Task: estimate the r2SCAN+rVV10 result for a lone Se atom on free-standing monolayer h-BN with a four-atom defect hole consisting of one B site and its three neighbouring sites (at the transition state for passing through) (remark: bonds of the sheet break open).
Answer: computed gap between the filled and empty levels at Γ (in a periodic sheet of 68 atoms) 3.38 eV